DFT results

According to r²SCAN+U, monoclinic FeCaO₃ has a Fermi-level density of states of 0.059 per eV per atom. According to r²SCAN, Sr₂NaIO₆ [P2₁/c] has a me* of 0.66 mₑ. At the r²SCAN level, Ga₂CoHf [I4mm] shows a Co–Ga nearest-neighbor distance of 2.41 angstrom, a Hf–Co nearest-neighbor distance of 2.64 angstrom and a Hf–Ga nearest-neighbor distance of 2.77 angstrom. According to r²SCAN, Y₆As₃P₂Te [C2/m] has a ħω_p (intraband, unscreened) of 3.23 eV, a smallest principal Drude plasma energy ħω_p of 3.07 eV, a ħω of the lowest plasmon of 0.96 eV, a width of the transparency window above the plasmon of 0.46 eV, a fraction of incident sunlight absorbed by an opaque specimen of 65 % and a T_vis of a 10 nm film of 42 %. According to r²SCAN, Zr₆Ba₂O₁₃ [C2/m] has a hyperbolic spectral bandwidth Δ(ħω) of 1.23 eV and an interband ε2 averaged over 800–2500 nm of 1.8. At the r²SCAN level, Am₃LaN₄ [Cmmm] shows a ħω_p (intraband, unscreened) of 1.86 eV, a smallest principal Drude plasma energy ħω_p of 1.39 eV, a ħω of the lowest plasmon of 12.86 eV, a fraction of incident sunlight absorbed by an opaque specimen of 64 %, a T_vis of a 10 nm film of 51 % and a hyperbolic spectral bandwidth Δ(ħω) of 0.00 eV. At the r²SCAN level, Cs2LiPdF6 [C2/m] shows a me* of 28.00 mₑ. According to r²SCAN, Mn₈MoHf₃ [P1] has a stiffness coefficient c45 of -1.5 GPa, a stiffness coefficient c46 of -0.7 GPa and a stiffness coefficient c56 of -7.0 GPa. According to r²SCAN, Zn₈PdIr₂ [Cmmm] has an ε1 at 633 nm of -7.9 and an absorptive part ε2 of the complex permittivity for 633 nm light of 16. According to r²SCAN, Pt₂PdMg₃La₃ [P6̄2m] (remark: metallic, and in good metals electrons carry most of the heat) has a K/G of 2.91, a longitudinal speed of sound of 3.68 km s⁻¹, a sound velocity vT (shear mode) of 1.78 km s⁻¹, an average elastic wave velocity vm of 2.01 km s⁻¹, a Debye temperature (ΘD) of 208 K and a minimum lattice thermal conductivity κ_min of 0.49 W/m-K. According to r²SCAN, CoPd2Se2 [Ibam] has a net spin moment of 0.00 μ_B/atom. At the r²SCAN level, K₄CrO₁₀N₂ [P2₁/c] shows a bandgap (r2SCAN, SOC not included) of 3.40 eV. According to r²SCAN+rVV10, Sn-119 Mossbauer data on Sn₂Cs₂Se₃ [P1̄] has an isomer shift (IS) at the Sn site relative to CaSnO₃ or SnO₂ of 2.95 mm/s, a nuclear quadrupole splitting of Sn of 1.15 mm/s, a Sn-site Vzz of -13.8 ×10²¹ V/m² and an EFG asymmetry parameter η at the Sn site of 0.14. According to r²SCAN+U, Fe3OF5 [P21] has an n-type DOS effective mass of 42 mₑ, an effective density of states in the conduction band at 300 K of 6.8e+21 per cm³, a CB1–CB2 separation within the CBM spin channel of 0.00 eV, a hole density-of-states effective mass of 30 mₑ, an effective density of states in the valence band at 300 K of 4.1e+21 per cm³ and an energy separation to the next valence band of the same spin of 0.00 eV. According to r²SCAN+rVV10, Hf2Zr3P2Te4 [R-3m] has a perceptual lightness L* of 73, a colour parameter a* of 0.00, a color parameter b* of 0.00 and a chroma (C*ab) of 0.00. At the r²SCAN level, Cr₂Ti₄Ge₅ [Ibam] shows a Ti 3d partial density of states at the Fermi level per eV per Ti atom of 0.94, a Cr 3d partial density of states at the Fermi level per eV per Cr atom of 0.86, a Ge 4s partial density of states at the Fermi level per eV per Ge atom of 0.023 and a Ge 4p partial density of states at the Fermi level per eV per Ge atom of 0.13. According to HSE, CsNaHfF6 [P-31c] has a calculated band-gap energy of 8.96 eV. At the r²SCAN+rVV10 level, SnZn₂Rb₂Te₄ [C2/m] shows an electron effective mass along [100] of 0.23 mₑ, an effective electron mass in the b direction of 0.25 mₑ and an effective mass of electrons along the ab-plane normal of 21 mₑ. According to r²SCAN, InMgCa₃ [Cmcm] has a stiffness coefficient c44 of 30.2 GPa, a stiffness coefficient c55 of 12.8 GPa and a stiffness coefficient c66 of 29.5 GPa. At the r²SCAN+U level, Rb4NaNi3F12 [Im-3m] shows a Na NQCC (absolute value) of 0.858 MHz, a highest ν_NQR(Na) of 0.429 MHz, a Ni-site Vzz of -5.73 ×10²¹ V/m², an EFG asymmetry parameter η at the Ni site of 0.00, a Ni NQCC (absolute value) of 22.4 MHz and a highest ν_NQR(Ni) of 11.2 MHz. At the r²SCAN+rVV10 level, In₂BaAs₂ [P2₁/m] shows an elastic shear modulus of 25.6 GPa, an E of 63.9 GPa, a Poisson's ratio σ of 0.25, a mass per unit volume of 5.88 g/cm3, a bulk modulus under hydrostatic loading of 40.7 GPa and a Ranganathan–Ostoja-Starzewski anisotropy index of 1.1. According to r²SCAN+U, Ba2CuMgMn2F14 [P-1] has a first-order pressure coefficient of the electronic gap of -19.4 meV/GPa, a calculated band gap volume deformation potential of 1.07 eV, a calculated direct band gap deformation potential ∂Eg,dir/∂ln V of 1.07 eV, a d(log moment)/d(log volume) of 0.04 and a bulk modulus under hydrostatic loading of 55.2 GPa. At the r²SCAN+rVV10 shifted to the HSE06 gap level, ordered Cs₀.₅Rb₀.₅PbSb [P3m1] shows a calculated E_onset − Eg of 0.15 eV, a lowest photon energy with direct absorption coefficient α_dir ≥ 10 μm⁻¹ of 1.50 eV, a linear absorption coefficient (direct transitions, 589 nm) of 30 per μm and a theoretical maximum power conversion efficiency of a 0.5 μm thick solar cell from direct absorption of 19.4 %. According to r²SCAN+rVV10, α-PbO2-type CaCl₂ has a calculated minimum vertical gap between the valence and conduction bands of 6.26 eV. Experiment gives CaCl2 (Pnnm) a band gap of 10.5 eV (single crystal, XPS and quantum yield).